Simulation summary

Zr2Ni2Sb, (100) film, about 10 Å thick (on the ordered crystal's own axes) | DFT-PBEsol | unit-cell edge length a: 3.624 Å | length of lattice vector b: 6.800 Å | avg. NN distance rNN: 2.539 Å | thickness between the outermost atoms: 8.597 Å
D019 WIr3 (P63/mmc), Mn substituting for W, 16.7% Mn | DFT (r2SCAN) | unit-cell edge length a: 5.499 Å | c-axis length: 4.399 Å | average distance from the impurity site to the 12 nearest atoms: 2.750 Å | change in average atomic volume: -0.294 %
tetragonal Au4 Mg2 Pd1 Zn1 (P4/mmm) | DFT (r2SCAN) | unit-cell edge length a: 4.225 Å | c-axis length: 7.392 Å
trigonal Mo1 Se3 Te1 Ti1 (P3m1) | r2SCAN+D3(BJ) | unit-cell edge length a: 3.451 Å | c-axis length: 13.01 Å
tetragonal Cd1 Mg2 O4 Zn1 (P-4m2) | hybrid DFT (HSE06) | unit-cell edge length a: 3.313 Å | c-axis length: 9.363 Å
monoclinic Se3 Te1 W2 (P2/m), iodine substitutional on tellurium, site fraction 1/4 | r2SCAN+D3(BJ) | unit-cell edge length a: 5.801 Å | length of lattice vector b: 3.353 Å | c-axis length: 13.43 Å | average distance from the impurity site to the 3 nearest atoms: 2.800 Å | change in average atomic volume: -0.019 %
monoclinic WO3 (P21/c), rhenium substitutional on tungsten (site 1 of 2), site fraction 1/8 | DFT-PBEsol | unit-cell edge length a: 7.537 Å | length of lattice vector b: 7.672 Å | c-axis length: 10.70 Å | average distance from the impurity site to the 6 nearest atoms: 1.874 Å | change in average atomic volume: 0.244 %
tetragonal Co1 Cr2 (I4/mmm), aluminum substitutional on cobalt, site fraction 1/9 | DFT-PBEsol | unit-cell edge length a: 2.409 Å | c-axis length: 11.26 Å | average distance from the impurity site to the 12 nearest atoms: 2.500 Å | change in average atomic volume: 1.298 %
trigonal O6 Os1 Sr2 (P-3) | DFT (r2SCAN) | unit-cell edge length a: 5.496 Å | c-axis length: 4.381 Å
monoclinic Cl4 Cr1 Li2 (C2/c) | DFT (r2SCAN) (remark: not the ground state) | unit-cell edge length a: 10.14 Å | length of lattice vector b: 10.14 Å | c-axis length: 7.422 Å
cubic B12 Tb1 (Fm-3m) | DFT-PBEsol | unit-cell edge length a: 7.441 Å | crystal density: 4.654 g cm⁻³ | avg. NN distance rNN: 1.787 Å | smallest interatomic separation: 1.705 Å [expt.: a = 7.504 Å (UB12 type, 78 K), density = 4.54 g/cm³ (cubic, theoretical density)]
triclinic Ag2 Cd1 S1 Si1 Te3 (P1) | hybrid DFT (HSE06) | unit-cell edge length a: 7.499 Å | length of lattice vector b: 7.522 Å | c-axis length: 8.709 Å | crystal density: 5.482 g cm⁻³ | avg. NN distance rNN: 2.465 Å | avg. NN distance (S): 2.142 Å
AgCuZnSiTe4 (I-4), B substituting for Si, 1 in 4 | DFT (r2SCAN) | unit-cell edge length a: 5.996 Å | c-axis length: 12.24 Å | average distance from the impurity site to the 4 nearest atoms: 2.325 Å | change in average atomic volume: -2.482 %
tetragonal Ge1 Se2 (I-42d), silver substitutional on germanium, site fraction 1/10 | DFT (r2SCAN) | unit-cell edge length a: 5.992 Å | c-axis length: 9.350 Å | average distance from the impurity site to the 4 nearest atoms: 2.518 Å | change in average atomic volume: -0.788 %
tetragonal Au1 Cr1 Pt6 (P4/mmm), nickel substitutional on gold, site fraction 1/4 | DFT (r2SCAN) | unit-cell edge length a: 3.915 Å | c-axis length: 7.879 Å | average distance from the impurity site to the 12 nearest atoms: 2.763 Å | change in average atomic volume: -1.147 %
orthorhombic Ir1 La1 Zn1 (Imma) | DFT (r2SCAN) | unit-cell edge length a: 5.190 Å | length of lattice vector b: 5.806 Å | c-axis length: 7.656 Å | crystal density: 11.42 g cm⁻³ | avg. NN distance rNN: 2.821 Å | average distance d_avg from Zn to the 6 nearest atoms: 2.685 Å